First-principles data

r2SCAN predicts that DyMnSi [Pnma] has a formation energy per atom of -0.67 eV per atom.
r2SCAN predicts that Pd2GaAs [P21/c] has a formation energy per atom of -0.49 eV per atom.
r2SCAN gives La4CuN [Pmmn] a formation energy per atom of -0.50 eV per atom.
r2SCAN gives WPt3 [I4/mmm] a formation energy per atom of -0.25 eV per atom.
r2SCAN gives CaMg2In4 [I4/mmm] a formation energy per atom of -0.27 eV per atom.
r2SCAN predicts that LaRh2Sn [P63/mmc] has a formation energy per atom of -0.76 eV per atom.
r2SCAN predicts that CaNiPdSi2 [I-4m2] has a formation energy per atom of -0.70 eV per atom.
r2SCAN predicts that CuRhAsO6 [P-31c] has a formation energy per atom of -0.90 eV per atom.
r2SCAN gives Zr5Cd3 [P4/mmm] a formation energy per atom of -0.14 eV per atom.
r2SCAN predicts that MgNbPt6 [P4/mmm] has a formation energy per atom of -0.73 eV per atom.
r2SCAN predicts that CrNi2Ir [P4/mmm] has a formation energy per atom of -0.07 eV per atom.
r2SCAN predicts that Mg3Ga3Al [C2/m] has a formation energy per atom of -0.11 eV per atom.
r2SCAN predicts that MoNi2Pd [P4/mmm] has a formation energy per atom of 0.02 eV per atom.
r2SCAN gives Au3In2Ge [Cmc21] a formation energy per atom of -0.09 eV per atom.
r2SCAN predicts that Sc2MgNb [P4/mmm] has a formation energy per atom of 0.06 eV per atom.
r2SCAN gives Rh4Cu2B3 [Amm2] a formation energy per atom of -0.30 eV per atom.
r2SCAN+rVV10 predicts that RbPuSnI6 [P312] has a formation energy per atom of -1.17 eV per atom.
r2SCAN predicts that Sr2Ag3AuSn4 [P-4m2] has a formation energy per atom of -0.41 eV per atom.
r2SCAN predicts that Mg4Bi [I4/m] has a formation energy per atom of -0.06 eV per atom.
r2SCAN gives Sr3AgSi2 [Pnma] a formation energy per atom of -0.38 eV per atom.
r2SCAN+U predicts that BaMnO2Cl [Cmcm] has a formation energy per atom of -2.56 eV per atom.
r2SCAN predicts that Ba3Ag2Zn9 [Immm] has a formation energy per atom of -0.16 eV per atom.
r2SCAN+U predicts that PbCuOsO5 [C2/c] has a formation energy per atom of -1.13 eV per atom.
r2SCAN+rVV10 gives RbLiIn2I8 [P-3] a formation energy per atom of -0.93 eV per atom.
r2SCAN predicts that Ag2W2O7 [C2/m] has a formation energy per atom of -1.68 eV per atom.
r2SCAN+rVV10 gives Ru2I5Cl [Amm2] a formation energy per atom of -0.25 eV per atom.
r2SCAN+rVV10 gives FrSeH [I4/m] a formation energy per atom of -0.85 eV per atom.
r2SCAN+rVV10 gives RuIrBi6 [C2/m] a formation energy per atom of 0.04 eV per atom.
r2SCAN predicts that BaEuF5 [C2/c] has a formation energy per atom of -4.10 eV per atom.
r2SCAN gives Ba3Pd4Sn2 [C2/m] a formation energy per atom of -0.69 eV per atom.
r2SCAN predicts that BiGa(SeO3)3 [P212121] has a formation energy per atom of -1.16 eV per atom.
r2SCAN gives CaMg2Ag4Zn [R-3m] a formation energy per atom of -0.15 eV per atom.